Compound, Symmetry, System, Method, Remark, Result
PtSn₂, No. 14, -, r2SCAN, -, Vzz at the Pt nucleus 8.00 ×10²¹ V/m²; quadrupole asymmetry parameter for platinum 0.67
NbVIr₂, No. 123, -, r2SCAN, -, TN 253 K; T_ord (mean field) 383 K; Curie–Weiss temperature -325 K; total magnon bandwidth W_mag 160 meV; maximum spin-wave velocity 85 km/s
Co₂Zn, No. 139, -, r²SCAN + spin-orbit coupling, -, magnetic anisotropy constant K -2.25 MJ/m³; magneto-crystalline anisotropy energy E_MCA -0.25 meV per magnetic atom
TaIrAl, No. 107, Mössbauer hyperfine parameters of 193Ir, r2SCAN, -, iridium quadrupole splitting Δ 0.36 mm/s; Vzz at the Ir nucleus 2.30 ×10²¹ V/m²; quadrupole asymmetry parameter for iridium 0.00
Fe₂TiIn, No. 123, -, r²SCAN + spin-orbit coupling, -, mL(Ti) with spins along the c direction -0.033 μ_B; mL(In) with spins along the c direction 0.002 μ_B; μ_orb of Fe (spins ∥ a) 0.062 μ_B; μ_orb of Ti (spins ∥ a) -0.027 μ_B; μ_orb of In (spins ∥ a) 0.000 μ_B
Na₄Cr₃VO₈, No. 166, -, r2SCAN, -, Curie–Weiss temperature -171 K
C₁₁H₁₄AuCl₄NOS, No. 2, -, r²SCAN+rVV10, -, Vzz at the Au nucleus 1.98 ×10²¹ V/m²; quadrupole asymmetry parameter for gold 0.94
URuSi, No. 62, Mössbauer hyperfine parameters of 99Ru, r2SCAN, -, isomer shift (IS) at the Ru site relative to Ru metal -0.16 mm/s; eQV_zz(Ru) 0.24 mm/s
HgIr(PO₄)₂, No. 12, -, HSE06, -, theoretical energy band gap 1.22 eV
TaRuRhIn, No. 216, -, r2SCAN, -, G-modulus 48.1 GPa; Young's modulus 135 GPa; universal anisotropy index A^U 6.1
ordered Sn₀.₁₂₅Ge₀.₈₇₅Te, No. 160, point defect Gd_Sn, r²SCAN+rVV10 with HSE06 band edges, further charges may be stable; 4f levels left out, charge-state transition level (+/0) referenced to the VBM 0.55 eV; charge-state transition level (+/0) under the CBM 0.00 eV
Mg4Ir2Au, I4/mmm, -, r2SCAN, -, Vzz at the Ir nucleus -29.5 ×10²¹ V/m²; quadrupole asymmetry parameter for iridium 0.12
Bi₂B₈O₁₅, No. 2, conduction electrons, HSE06 + spin-orbit coupling, "The electrons are so heavy that they may hop rather than move in bands, which the calculation assumes", maximum PF/τ at room temperature 1.8 ×10¹⁰ W/(m K² s); maximum PF/τ at 600 K 2.8 ×10¹⁰ W/(m K² s); maximum PF/τ at 900 K 3.5 ×10¹⁰ W/(m K² s)
Zr₅MnAs₃, No. 193, -, r²SCAN + spin-orbit coupling, -, magnetic anisotropy constant K -0.14 MJ/m³; magneto-crystalline anisotropy energy E_MCA -0.14 meV per magnetic atom
AgPSe₃, No. 12, -, HSE06 + spin-orbit coupling, -, "Seebeck coefficient along the maximum-conductivity direction at zero doping and T = 900 K -242 uV/K; Seebeck coeff. (intrinsic, 2nd most conductive direction, 900 K) -5 uV/K; thermoelectric power of the undoped crystal along its least conducting principal axis at 900 K 407 uV/K"
ordered CeOI₀.₅Br₀.₅, No. 99, -, r²SCAN+U shifted to the HSE06 gap, -, long-wavelength refractive index 1.96; ion-clamped dielectric constant 3.84; index of refraction at 589 nm 1.99; Δn(λ → ∞) 0.083; optical birefringence at 589 nm 0.089; Abbe no. 38
SrSO₄, No. 181, T/K = 300, r2SCAN, -, κL along a in a single 100 nm grain 1.7 W/m-K; intragrain lattice thermal conductivity along b for a grain size of 100 nm 1.7 W/m-K; lattice thermal conductivity along the c axis within a single 100 nm grain 3.6 W/m-K
SrAu₂In₆, No. 123, -, r2SCAN, -, Vzz at the Au nucleus -20.3 ×10²¹ V/m²; quadrupole asymmetry parameter for gold 0.00
TaPd₄Pt₄, No. 139, -, r2SCAN, -, Vzz at the Pt nucleus -8.39 ×10²¹ V/m²; quadrupole asymmetry parameter for platinum 0.13
Ca5Sn3, I4/mcm, -, r2SCAN, -, total magnon bandwidth W_mag 226 meV; spin stiffness D 752 meV Å²; micromagnetic exchange constant 0.74 pJ/m
I4/mmm Bi2O2Te(103) on P-4m2 InGaP2(100) [zincblende (110)], -, -, r²SCAN+rVV10 with HSE06 band edges, -, band offset CBM(Bi₂O₂Te) − CBM(InGaP₂) -1.32 eV
YAu2Ga, R-3m, 197Au Mössbauer spectrum, r2SCAN, -, gold quadrupole splitting Δ 1.33 mm/s; Vzz at the Au nucleus 12.5 ×10²¹ V/m²; quadrupole asymmetry parameter for gold 0.00
MnAu₂Cl₈, No. 15, -, r²SCAN+U+rVV10, -, magnitude of CQ(Au) 46.9 MHz; highest nuclear quadrupole resonance frequency of gold 26.6 MHz
Ir₂AuGa₂, No. 127, -, r2SCAN, -, magnitude of CQ(Au) 146 MHz; highest nuclear quadrupole resonance frequency of gold 73.1 MHz